crystal; system; functional; remark; result
gaseous MoCl5(NiPr2); name: pentachloro(diisopropylamido)molybdenum; r2SCAN-D4//ωB97X-D3(BJ); not checked against measurements; vertical electron affinity 3.31 eV
gaseous Co(vtms)(CO)2(NO); name: dicarbonyl(nitrosyl)(vinyltrimethylsilane)cobalt; ωB97M-V//ωB97X-D3(BJ); "not checked against measurements; the double hybrid and the other functionals disagree; spin-contaminated"; vertical electron affinity 0.44 eV
gaseous VCl3(NHtBu); name: (tert-butylamido)trichlorovanadium; ωB97M-V//ωB97X-D3(BJ); not checked against measurements; "vertical electron affinity 2.66 eV; EA (adiabatic) 3.25 eV; VDE of the anion 3.67 eV"
gaseous Ru(allyl)(CO)2; name: (allyl)dicarbonylruthenium; ωB97M-V//ωB97X-D3(BJ); "not checked against measurements; unsure, as CCSD(T) disagrees"; "vertical electron affinity 1.37 eV; EA (adiabatic) 1.54 eV"
gaseous CoH(iPr-amd); name: (N,N'-diisopropylacetamidinato)hydridocobalt; ωB97M-V//ωB97X-D3(BJ); "not checked against measurements; the double hybrid and the other functionals disagree"; vertical electron affinity 0.48 eV